Simulation summary

crystal  case  method  remark  change in apparent activation energy relative to the clean surface, both measured from the gas phase [eV]
dissociation step H₂(a) → 2 H(a) over Ir(111) with a Cp ligand density of 1.2 nm⁻²  A = 1.61 nm²  rev-vdW-DF2  this method missed its lab check on clean surfaces' barriers; the saddle is mainly another motion than the bond's breaking; the clean surface's cell may differ in width; the clean surface's value is doubtful  0.07
reaction CH₃CH(CH₃)OH* → CH₃CH(CH₂)OH* + H* on Mo(110) with 1.1 toluene per nm² preadsorbed  A = 1.75 nm²  optB88-vdW//rev-vdW-DF2  the same calculation in rev-vdW-DF2 missed its lab check on clean surfaces' barriers; the clean surface's cell may differ in width  0.15
reaction Rh(acac)(cod)* → Rh(cyclo[CH2CH2CHCHCH2CHCHCH])(acac)* + H* on Rh(211) precovered with 7.3 CO per nm²  1.78 nm² cell, acac: acetylacetonate, cod: 1,5-cyclooctadiene  optB88-vdW//rev-vdW-DF2  the same calculation in rev-vdW-DF2 missed its lab check on clean surfaces' barriers; it binds differently on the clean surface  2.42
the reaction Ru(dmbd)(CO)3* → Ru(dmbd)(CO)2* + CO* on Ru(10-15) precovered with 5.9 O per nm²  1.69 nm² cell, dmbd: 2,3-dimethylbutadiene  r2SCAN+rVV10//rev-vdW-DF2  the same calculation in rev-vdW-DF2 missed its lab check on clean surfaces' barriers; the search may have missed a lower arrangement of the layer; the clean surface was searched harder than the layer; it binds differently on the clean surface  1.88
Si₂Cl₆* dissociation to SiCl₂SiCl₃* + Cl* on the (112) face of Si-terminated tetragonal MoSi₂ carrying 1.8 C₆H₆ per nm²  A = 1.65 nm²  rev-vdW-DF2  this method missed its lab check on clean surfaces' barriers; the clean surface's cell may differ in width; the clean surface's value is doubtful; it binds differently on the clean surface  0.16
elementary step AlCl₃* → AlCl₂* + Cl* on the Al/Sc-terminated Al₃Sc(111) surface precovered by 2.5 Me-amd nm⁻²  2.03 nm² cell, Me-amd: N,N'-dimethylacetamidinate  r2SCAN+rVV10//rev-vdW-DF2  the same calculation in rev-vdW-DF2 missed its lab check on clean surfaces' barriers; the saddle has no imaginary mode on a rigid slab; the layer rearranges into a higher form than its reference, and a lower one may exist; the clean surface's cell may differ in width  0.35
reaction SiF* → F* + Si* on Si-terminated tetragonal WSi2(112) precovered with 16.9 Si per nm²  A = 1.24 nm²  rev-vdW-DF2  this method missed its lab check on clean surfaces' barriers; the layer has a lower arrangement that the search missed; the surface itself rearranges; counts from the reactant's rearranged layer  0.08
reaction Ti(N(CH3)2)3(Cp)* → Ti(N(CH3)2)2(Cp)* + N(CH3)2* on Si-terminated C54-TiSi2(111) precovered with 13.2 H per nm²  A = 1.82 nm²  optB88-vdW//rev-vdW-DF2  the same calculation in rev-vdW-DF2 missed its lab check on clean surfaces' barriers; the surface itself rearranges; counts from the reactant's rearranged layer; the top may be too high, as its layer is in a higher form than the reactant's; the search may have missed a lower arrangement of the layer; may include a further rebuilding of the surface; it binds differently on the clean surface  1.07
SiH₂Cl₂(ads) → SiHCl₂(ads) + H(ads) on NbSi₂(101̄2) (Si termination, Si precoverage 13.7 nm⁻²)  A = 1.53 nm²  r2SCAN+rVV10//rev-vdW-DF2  the same calculation in rev-vdW-DF2 missed its lab check on clean surfaces' barriers; the layer has a lower arrangement that the search missed; the surface itself rearranges; it binds differently on the clean surface  1.09
decomposition of NH₂* to NH* + H* on Ru/Si-terminated RuSi(110) in the CsCl structure type, preloaded with 14.4 Si/nm²  A = 0.97 nm²  r2SCAN+rVV10//rev-vdW-DF2  the same calculation in rev-vdW-DF2 missed its lab check on clean surfaces' barriers  -0.76
reaction SiH2I2* → SiHI2* + H* on Si-terminated MnP-type RhSi(011) (axes b < a < c) precovered with 4.4 PF3 per nm²  A = 1.58 nm²  optB88-vdW//rev-vdW-DF2  the same calculation in rev-vdW-DF2 missed its lab check on clean surfaces' barriers; it binds differently on the clean surface; the clean surface's value is doubtful  1.13
the reaction SiH2I2* → SiH2I* + I* on Si-terminated TaSi2(10-12) precovered with 7.9 Br per nm²  1.53 nm² cell  RPBE//rev-vdW-DF2  the layer has a lower arrangement that the search missed; the surface itself rearranges; the layer rearranges into a higher form than its reference, and a lower one may exist; may include a further rebuilding of the surface; only an estimate, as no saddle converged; it binds differently on the clean surface  3.96